Calculated properties

Crystal & Space group & System & Method & Remark & Result \\
\hline
EtCp-covered IrAl(110) with Al/Ir termination & - & periodic surface cell of 1.79 square nanometres & RPBE//rev-vdW-DF2 & not checked against measurements & average formation energy per adsorbed species at 0.6 per square nanometre, relative to CH4 and H2 in the gas phase 7.93 eV; average formation energy per adsorbed species at 1.1 per square nanometre, relative to CH4 and H2 in the gas phase 8.06 eV; average formation energy per adsorbed species at 1.7 per square nanometre, relative to CH4 and H2 in the gas phase 8.02 eV; average formation energy per adsorbed species at 2.2 per square nanometre, relative to CH4 and H2 in the gas phase 8.16 eV; average formation energy per adsorbed species at 2.8 per square nanometre, relative to CH4 and H2 in the gas phase 8.46 eV; average formation energy per adsorbed species at 3.9 per square nanometre, relative to CH4 and H2 in the gas phase 8.77 eV \\
monoclinic ZrO2(-111), hydroxylated (4.5 bridging OH per nm²) & - & reaction O-H* + Ru(dmbd)(CO)3 → O-Ru(CO)3(dmbd·H)* (Ru(dmbd)(CO)3 = tricarbonyl(2,3-dimethylbutadiene)ruthenium), 1.33 nm² periodic slab model & optB88-vdW//r²SCAN+rVV10 & not checked against measurements & energy of the adsorbed products relative to the separated reactants, with surface annealing -0.60 eV \\
Ti at the Σ11 (113)[1-10] symmetric tilt grain boundary in fcc Cu & - & substituting for Cu, 1.18 solute atoms per nm² & r²SCAN + Landauer transport & this method missed its lab check on pure metals' clean boundaries; may not be converged & increase in resistance-area product over the clean boundary 0.203 fΩ m²; specific resistance 0.268 fΩ m²; average reflection probability R 23.3 %; area-normalised Landauer conductance, G/A 0.8698 ×10¹⁵ S/m² \\
beta-silicon nitride & #176 & complex of a N vacancy defect and Ge at the Si position, charge -2, spin 1/2, on the N site with 3 Si at a mean 1.74 Å, about Cs symmetry, nucleus: N with 3 Si at 1.73 to 1.74 Å, 3.52 Å from the atom with the most spin, mean of 2 alike & hybrid DFT (HSE06) & - & isotropic ¹⁴N hfcc 1.52 MHz; ¹⁴N dipolar HFCC A_dip (A∥ = A_iso + 2A_dip) 0.40 MHz; ¹⁴N nuclear quadrupole coupling constant -2.27 MHz; asymmetry parameter of the electric-field-gradient (EFG) tensor 0.19; N↑ − N↓ in the atom's Voronoi cell 0.011 electrons; s-projected spin magnetization within the atom's PAW sphere 0.001 electrons \\
amorphous InGaZnO4 quenched at 3 K/ps & - & O atom (neighbours Zn at 1.88 Å (which has 4 O), Ga at 1.91 Å (5 O), In at 2.09 Å (6 O)), defect-free quenched configuration #3, spectral broadening 1 eV, measured ZnO peak used as the energy calibration standard & r²SCAN with half a core hole & not checked against measurements; a learned potential made the glass & cross section at the 1st of 2 maxima in the O K-edge NEXAFS spectrum 0.84 Mb; cross section at the 2nd of 2 maxima in the O K-edge NEXAFS 1.05 Mb \\
gaseous Ir(NH2)2⁺ & - & triplet, cation of: diamidoiridium & ωB97M-V//ωB97X-D3(BJ) & the singlet is spin-contaminated, so the true gap is probably about twice this; a ground state's spin is unsure & triplet-to-singlet electronic energy change 0.06 eV \\
gas-phase dissociative ionization e⁻ + RuCp2 → RuCp⁺ + Cp + 2 e⁻ & - & - & r²SCAN-D4//ωB97X-D3(BJ) & not checked against measurements & thermodynamic energy threshold E_thr at 0 K 11.59 eV \\
zincblende Ge0.5Si0.5 & - & N interstitial, ordered structure, -1 charge state, electron-phonon scattering neglected & HSE06 (partly with r²SCAN force constants) + T-matrix and Boltzmann transport & the same calculation in r2SCAN missed its lab check on dopants that give free carriers; from a small supercell, whose images affect the defect strongly; the real, disordered material conducts heat much less well & concentration of defects at which the phonon thermal conductivity at 300 K falls by 10% 3.1e+18 cm^-3; concentration of defects at which the phonon thermal conductivity at 300 K falls by 50% 4.8e+19 cm^-3 \\
F-43m SiGe containing 2.2×10²⁰ cm⁻³ of C_Ge defects (0.926% of Ge sites) & - & ordered-alloy model without spin-orbit coupling, periodic arrangement of neutral dopant atoms, undoped bulk r2SCAN cell dimensions & LAK on r²SCAN geometries & not checked against measurements & ΔE_VBM (doped minus undoped, host cores aligned) -0.004 eV; valence-band-edge spectral weight after doping 98 %; C character of the VBM 0.3 %; change in CBM energy due to doping, with the host atom cores as reference -0.008 eV; band-unfolding weight of the CBM state 98 %; CBM weight on C 0.4 % \\
chlorine-on-oxygen substitutional defect in amorphous indium-gallium-zinc oxide (In:Ga:Zn molar ratio of 3:2:1) & - & O site, first shell in the undefected cell: 2 Ga at 1.88, 1.89 Å + 2 In at 2.25, 2.29 Å & HISS & a learned potential made the glass; not checked against measurements; one site in one model & transition level ε(+/-) measured down from the CBM 0.10 eV \\
CClI + Br⁺ + 2e⁻ channel in the electron ionization of gas-phase CClBrI & - & - & ωB97M-V//ωB97X-D3(BJ) & not checked against measurements & thermodynamic energy threshold E_thr at 0 K 14.01 eV \\
gas-phase ion-pair formation e⁻ + Hf(NMe2)(OMe) → Hf(OMe)⁺ + NMe2⁻ + e⁻ & - & - & r²SCAN-D4//ωB97X-D3(BJ) & not checked against measurements & thermodynamic energy threshold E_thr at 0 K 9.28 eV \\
amorphous SiO2 with 4.1 OH per nm² & - & reaction O-H* + HfCl4 → O-HfCl3* + HCl at a full inhibitor layer of butyl(dimethylamino)dimethylsilane (bound by SiMe2(nBu)(NMe2) + H* → SiC6H15* + C2H7N; 2.1 per nm²), 1.45 nm² cell & optB88-vdW//r²SCAN+rVV10 & not checked against measurements; one patch of a glass that a learned potential made; the slab has a lower form & reaction energy from the separated reactants to the adsorbed products -0.24 eV \\
reaction Ru(acac)3(g) + 3/2 SiH4(g) → Ru(s) + 3/2 SiH3OC(CH3)(CHC(CH3)(O))(g) + 3 C2H4(g) + 3/2 CO2(g) & - & acac: acetylacetonate & rev-vdW-DF2 & this method missed its lab check, putting depositions too far uphill & ΔE_rxn (electronic) 0.69 eV; thermodynamic driving force as ΔG of reaction at 200 °C, each gas at 1 bar -2.20 eV; thermodynamic driving force as ΔG of reaction at 300 °C, each gas at 1 bar -2.77 eV; thermodynamic driving force as ΔG of reaction at 400 °C, each gas at 1 bar -3.34 eV \\
InI + I⁺ + 2e⁻ channel in the electron ionization of gas-phase InI2 & - & - & ωB97M-V//ωB97X-D3(BJ) & not checked against measurements & thermodynamic energy threshold E_thr at 0 K 11.25 eV \\
perovskite (SrTiO3)_8 containing 5 substitutional Sn at Ti positions & - & one stress-free quasi-random supercell, space group: P1, pseudocubic axes: a ≤ b ≤ c, single domain, temperature: 0 K, strain: fixed & DFT-PBEsol & the same calculation in r2SCAN+rVV10 missed its lab check; the cell is polar, so this may be a frozen ferroelectric's response; omits the quantum motion that keeps real SrTiO3 non-polar & directionally averaged static relative permittivity εr 30.5; static dielectric constant along a 31.6; static dielectric tensor component εbb 31.9; static permittivity parallel to the c axis 28.0 \\
tetragonal (P42/nmc) Hf0.5Zr0.5O2 with Ba on 3.12% of the cation sites and compensating vacancies on 1.56% of the O sites & - & stress-free, one quasi-random Zr16Hf15BaO63 cell & r²SCAN+rVV10 & not checked against measurements; the tetragonal cell is distorted, and is tetragonal only on average & arithmetic mean of the Voigt and Reuss bulk moduli 208 GPa; shear modulus G (VRH) 77 GPa \\
CH2C/Ir(111) adsorption system & - & - & r²SCAN+rVV10//rev-vdW-DF2 & the same calculation in rev-vdW-DF2 missed its lab check & energy of formation from CH4(g) and H2(g) 1.41 eV \\
diamond cubic Si & Fd-3m & interstitial Os, charge 0, spin 1, about Td symmetry, nucleus: Si with 4 Si at 2.32 to 2.39 Å and 1 Os at 2.45 Å, 2.45 Å from the atom with the most spin, mean of 4 alike & hybrid DFT (HSE06) & the isotropic part lacks core polarization & smallest-magnitude principal value of the ²⁹Si hyperfine tensor -1.00 MHz; middle principal silicon-29 HFC value by magnitude -16.1 MHz; largest-magnitude principal component of A(²⁹Si) -16.1 MHz \\
clean Si(001)-2×1, strained by +1.5% in its plane & - & reaction N (adatom) + Si (top layer) → N (top layer) + Si (adatom) (an adatom's exchange into the top layer), 2.44 nm² cell & HSE06-D3(BJ)//r²SCAN+rVV10 & not checked against measurements; its electronic state is in doubt & activation barrier 1.21 eV; Ea,rev (from an intermediate) 0.90 eV \\
bixbyite indium(III) oxide & #206 & Sc at the In position, In(C2) site, charge q = 0, n_def = 1e20 cm⁻³ & r²SCAN + T-matrix and Boltzmann transport & this method missed its lab check & lattice thermal conductivity reduction at 300 K 3.2 %; increase in thermal resistivity at 300 K 2.5 m K/kW \\
the reaction 1/2 [CoCl2]2(g) + 3 Si2Cl6(g) → CoSi(s) + 5 SiCl4(g) & - & - & optB88-vdW//rev-vdW-DF2 & this method missed its lab check, putting depositions too far uphill & ΔE_rxn (electronic) -3.24 eV; thermodynamic driving force as ΔG of reaction at 200 °C, each gas at 1 bar -3.80 eV; thermodynamic driving force as ΔG of reaction at 300 °C, each gas at 1 bar -3.89 eV; thermodynamic driving force as ΔG of reaction at 400 °C, each gas at 1 bar -3.98 eV \\
dimolybdenum nitride & #141 & randomly distributed substitutional Al on Mo sites, c = 12.0/100 per lattice site, or 18% relative to Mo sites only & DFT-PBEsol & the perfect host distorts too; even the perfect host changes shape in PBEsol, so it may not keep this structure & density of states at the Fermi level 0.48 states/(eV atom) \\
S + Ar system (two neutral atoms in free space) & - & head-on approach along the lowest potential curve found, at the stated c.m. energy & scalar-relativistic PBE0 & not checked against measurements & classical turning point at 1 eV 2.308 Å; classical turning point at 3 eV 1.754 Å; classical turning point at 10 eV 1.462 Å; classical turning point at 30 eV 1.219 Å; classical turning point at 100 eV 0.956 Å; classical turning point at 300 eV 0.684 Å \\